DFT results

Calculations on a neutral Zr-on-Pb antisite (site 2 of 2) in Pb2ZrTiO6 [P4mm] (30-atom cell, from the pure elements) with r2SCAN meta-GGA (remark: doubtful: it includes the strain energy of another functional's geometry) yield a ΔEf of -1.6 eV.
Calculations on a sheet of AlVSe4 [P2/m] (1L nanosheet) with PBE+D3(BJ) yield an E_form of -0.5 eV/atom.
Calculations on HfSnSi2O8 [I-4m2] with HSE06@PBE yield a computed widest DOS gap near the Fermi level EF of 4.765 eV and a computed energy gap between occupied and unoccupied states of 4.765 eV.
Calculations on a neutral Au vacancy (VAu) in AuCu2 [P-3m1] (27-atom supercell) with DFT (PBE) (remark: doubtful) yield a DOS within ~0.4 eV of EF of 0.317 states/eV per atom.
Calculations on a neutral Ga vacancy (VGa) in ordered Al0.5Ga0.5N [R-3m] (28-atom supercell) with DFT (PBE) yield an average displacement of first-nearest-neighbor atoms away from the defect site of 0.117 Å and a maximum host-atom displacement of 0.117 Å.
With DFT-LDA, we obtain for a (001) slab of NaCl-type lutetium bismuthide (9.2 Å thick film) (remark: doubtful: it includes the strain energy of another functional's geometry) an E_surf of 0.7 J m⁻².
With PET-OMat-S (machine-learned potential), we obtain for HfTiSbP [P63mc] (remark: without LO-TO splitting) a highest phonon wavenumber at q = 0 (without LO–TO splitting) of 380 cm^-1.
Calculations on Sb5As3 [R3m] with DFT (PBE) yield a volume per atom of 28 Å3/atom.